Calculated properties

Task: estimate the TM result for rhombohedral PbTl₂Se₂O₈ (No. 166).
Answer: electron effective mass 0.61 m_0

Q: What does r2SCAN+D3(BJ)-ATM give for monoclinic Si₂SSe₃ (No. 5)?
A: The electron effective mass is 0.48 m_0.

Task: estimate the DFT-HSE06 result for YAgSe2 (P2/m).
Answer: electron effective mass 0.56 m_0

Task: estimate the PBEsol+U result for monoclinic Cd₂TiO₄ (No. 12).
Answer: electron effective mass 0.29 m_0

Task: estimate the DFT-r2SCAN result for InGa2AlO6 (P1).
Answer: electron effective mass 0.27 m_0

Q: What does DFT-HSE06 give for trigonal MgBe₅S₂Te₄ (No. 156)?
A: The electron effective mass is 0.38 m_0.

Task: estimate the DFT-r2SCAN result for orthorhombic CdZn₃Te₃S (No. 38).
Answer: electron effective mass 0.14 m_0

Task: estimate the BEEF-vdW result for chalcopyrite ZnGeN₂.
Answer: electron effective mass 0.16 m_0

Q: What does LAK give for CsIn2NbTe4 (I-42m)?
A: The electron effective mass is 0.83 m_0.

Q: What does r2SCAN+SOC give for rhombohedral LiThNSe (No. 166)?
A: The electron effective mass is 0.57 m_0.

Q: What does DFT (LDA) give for ScAlN2 (R3m) (at 8 GPa) (remark: doubtful)?
A: The electron effective mass is 1.52 m_0.

Q: What does DFT (LDA) give for trigonal TlGa₄AlP₆ (No. 156) (remark: doubtful)?
A: The electron effective mass is 0.26 m_0.

Task: estimate the MS1 result for orthorhombic Sr₄Li₃AgAs₄ (No. 44) (remark: doubtful).
Answer: electron effective mass 0.39 m_0

Task: estimate the TM result for monoclinic Rb₂AcYTe₂S₂ (No. 10) (remark: doubtful).
Answer: electron effective mass 0.46 m_0

Q: What does TASK give for Cd6BeS7 (R3m)?
A: The electron effective mass is 0.25 m_0.

Task: estimate the r2SCAN+D3(BJ) result for trigonal Hf₂ZrS₄Se₂ (No. 156).
Answer: electron effective mass 0.61 m_0

Q: What does OFR2 give for Sr3CaSe8 (P2) (remark: doubtful)?
A: The electron effective mass is 0.15 m_0.

Task: estimate the DFT (LDA) result for rhombohedral MgCd₂ZnTe₄ (No. 160).
Answer: electron effective mass 0.08 m_0

Task: estimate the r2SCAN+rVV10 result for InZnRhO4 (Imma).
Answer: electron effective mass 0.51 m_0

Q: What does WC give for cubic NbRhPb (No. 216)?
A: The electron effective mass is 0.21 m_0.

Q: What does LMBJ give for tetragonal ScInN₂ (No. 99)?
A: The electron effective mass is 0.46 m_0.

Q: What does DFT-HSE06 give for CuIn2SbSe2 (I-4m2) (remark: doubtful: the gap is so narrow that the bands may be inverted)?
A: The electron effective mass is 0.03 m_0.

Q: What does TM give for trigonal BaAl₂ZrO₆ (No. 164)?
A: The electron effective mass is 1.67 m_0.

Task: estimate the DFT-PBEsol result for hexagonal CsRbSc₂O₄ (No. 187).
Answer: electron effective mass 0.48 m_0